Calculated properties

Formula & Symmetry & Case & Method & Remark & Result \\
\hline
Ti3VO8 & C222 & -1% uniaxial strain along [100] & GGA-PBEsol & - & volume 11 Å³ per atom \\
trigonal V$_{2}$Sn$_{3}$S$_{8}$Se$_{2}$ & P3m1, no. 156 & +1.5% (0001) biaxial strain & PBE+D3(BJ) & - & strain normal to the (0001) plane -1.729 % \\
trigonal InGa$_{4}$ScN$_{6}$ & P3m1, no. 156 & - & GGA-PBEsol & - & density 5.787 g/cm³; mean distance to the nearest neighbour 1.971 Å; lattice constant a 3.287 Å; lattice constant c 16.02 Å; mean distance from the Sc site to its 4 nearest neighbours 2.048 Å \\
monoclinic Ru$_{2}$GeSi & P2$_{1}$, no. 4 & biaxially strained by +1.5% in the (001) plane, cell otherwise fixed & GGA-PBEsol & without LO-TO splitting & top optical phonon 412 cm⁻¹ \\
BaCaNb2O6 & P4/mmm & - & SevenNet-l3i5 (machine-learned potential) & - & shear modulus (Hill average) 62.17 GPa; Young's modulus (Hill average) 166.0 GPa; elastic constant C11 323.8 GPa; elastic constant C12 96.15 GPa; elastic constant C13 87.73 GPa; elastic constant C33 321.2 GPa \\
Mn2IrPd & C2/m & - & r2SCAN+rVV10 & - & calculated band gap 0.0 eV \\
PtSe$_{2}$ (platinum(IV) selenide) & - & freestanding sheet, both in-plane lattice constants changed by -2% & GFN1-xTB (tight binding) & - & calculated band gap 0.9 eV \\
tetragonal Nb$_{2}$Cr$_{2}$CN & P4mm, no. 99 & +3% strain along the [100] axis, no transverse cell relaxation & GGA-PBEsol & - & mean distance to the nearest neighbour 2.048 Å; shortest distance from N to its first shell of neighbours 1.969 Å; longest distance from N to its first shell of neighbours 2.246 Å \\